Simulation summary

IrCr₇ (I4/mmm) by PBEsol+SOC (remark: doubtful) → density of states within about 0.2 eV of the Fermi level 0.883 states/eV per atom, largest spin moment on one atom 1.746 μB, largest orbital moment on one atom, in size 0.095 μB
ZnBaGeSi₂ (I4̄m2) by r²SCAN → density of states within about 0.2 eV of the Fermi level 0.328 states/eV per atom, Drude plasma energy (mean over directions) 4.600 eV, Drude plasma energy (in the basal plane) 5.526 eV, Drude plasma energy (along c) 1.551 eV, resistivity times mean free path, ρλ (mean over directions) 18.11 10⁻¹⁶ Ω m², resistivity times mean free path, ρλ (in the basal plane) 12.85 10⁻¹⁶ Ω m²
PdCoGe₄ (R3̄m), (0001) in-plane biaxial strain of -3% by r²SCAN → density of states within about 0.2 eV of the Fermi level 0.298 states/eV per atom, mean in-plane stress, positive in tension -2.257 GPa
SnPd₅Se₂ (I4/mmm), (001) in-plane biaxial strain of +3% by HSE06+D3(BJ) → density of states within about 0.2 eV of the Fermi level 0.412 states/eV per atom, mean in-plane stress, positive in tension 3.044 GPa
NiCo₂Ti (P4/mmm) by r²SCAN+rVV10 (remark: doubtful) → density of states within about 0.2 eV of the Fermi level 0.519 states/eV per atom, mean Fermi velocity 3.108 10⁵ m/s, spin polarisation near the Fermi level -87.35 %, largest spin moment on one atom 1.323 μB
Au₂Te₂S (C2/m) by optB86b-vdW → density of states within about 0.2 eV of the Fermi level 0.249 states/eV per atom
PtRu (P4/mmm), applied [100]–[001] shear of +1.8% by LDA → density of states within about 0.2 eV of the Fermi level 1.297 states/eV per atom, mean Fermi velocity 4.977 10⁵ m/s, energy relative to the unstrained cell 3.389 meV/atom, shear stress 4.250 GPa
TiTaMnNi (F-43m), +1% biaxial strain in the (001) plane by r²SCAN+SOC → density of states within about 0.2 eV of the Fermi level 1.083 states/eV per atom, mean Fermi velocity 2.728 10⁵ m/s, energy relative to the unstrained cell 2.228 meV/atom, mean in-plane stress, positive in tension 2.617 GPa
In₄Au₂Ni (R3̄m), fixed PdAu₂In₄ cell by r²SCAN → density of states within about 0.2 eV of the Fermi level 0.414 states/eV per atom
CuTi₂Ge (P4/mmm), fixed Ti₂CuSn cell by r²SCAN → density of states within about 0.2 eV of the Fermi level 0.948 states/eV per atom, mean Fermi velocity 2.980 10⁵ m/s
V2NiSi (P4/mmm) by HISS → density of states within about 0.2 eV of the Fermi level 0.522 states/eV per atom, mean Fermi velocity 4.904 10⁵ m/s
MoGeSi (I4mm) by rev-vdW-DF2 → density of states within about 0.2 eV of the Fermi level 0.150 states/eV per atom, mean Fermi velocity 4.242 10⁵ m/s
SnCGeSi₅ (Pmm2), applied [001]–[010] shear of +6.75% by mBEEF → density of states within about 0.2 eV of the Fermi level 0.062 states/eV per atom, energy relative to the unstrained cell 21.15 meV/atom, shear stress 5.179 GPa
MgLa2VO6 (R-3) by PBEsol+SOC → density of states within about 0.2 eV of the Fermi level 0.460 states/eV per atom, largest spin moment on one atom 0.902 μB, largest orbital moment on one atom, in size 0.024 μB
Sn₂Au₂LaBa (P3̄m1), +1.5% [0001] uniaxial strain by TPSS → density of states within about 0.2 eV of the Fermi level 0.476 states/eV per atom, energy relative to the unstrained cell 0.603 meV/atom, uniaxial stress, positive in tension 0.584 GPa
Cu₂W (I4/mmm), fixed TaCu₂ cell by r²SCAN → density of states within about 0.2 eV of the Fermi level 0.525 states/eV per atom, mean Fermi velocity 5.628 10⁵ m/s
Zr₄Nb₂B₃C (C2) by r²SCAN+SOC → density of states within about 0.2 eV of the Fermi level 0.644 states/eV per atom
Rh5Ge3 (Cmmm), on the lattice of Rh5Sn3 by GGA-PBEsol → density of states within about 0.2 eV of the Fermi level 0.511 states/eV per atom
AgCu₇ (Fm3̄m) by PBEsol+SOC → density of states within about 0.2 eV of the Fermi level 0.316 states/eV per atom
Ga₂InGe (Pmmm) by r²SCAN+SOC (remark: doubtful: the k-mesh, or the interpolation on it, may be too coarse) → density of states within about 0.2 eV of the Fermi level 0.409 states/eV per atom, mean Fermi velocity 9.572 10⁵ m/s
AgPdO₂ (Pmmm), (001) in-plane biaxial strain of -2% by HSE06 → density of states within about 0.2 eV of the Fermi level 0.229 states/eV per atom, mean Fermi velocity 4.728 10⁵ m/s, energy relative to the unstrained cell 6.388 meV/atom, mean in-plane stress, positive in tension -3.789 GPa
ScO₂ (P1̄), +3% [001] uniaxial strain by GGA-PBEsol → density of states within about 0.2 eV of the Fermi level 0.303 states/eV per atom, energy relative to the unstrained cell 3.879 meV/atom, uniaxial stress, positive in tension 3.820 GPa
AgAuSn (R-3m) by r²SCAN → density of states within about 0.2 eV of the Fermi level 0.294 states/eV per atom, Drude plasma energy (mean over directions) 5.633 eV, Drude plasma energy (in the basal plane) 6.108 eV, Drude plasma energy (along c) 4.538 eV, resistivity times mean free path, ρλ (mean over directions) 15.25 10⁻¹⁶ Ω m², resistivity times mean free path, ρλ (in the basal plane) 13.05 10⁻¹⁶ Ω m²
ordered Ta₀.₅Nb₀.₅Co₃ (Fm3̄m), (110) in-plane biaxial strain of +3% by HSE06 → density of states within about 0.2 eV of the Fermi level 0.382 states/eV per atom, energy relative to the unstrained cell 34.54 meV/atom, mean in-plane stress, positive in tension 15.24 GPa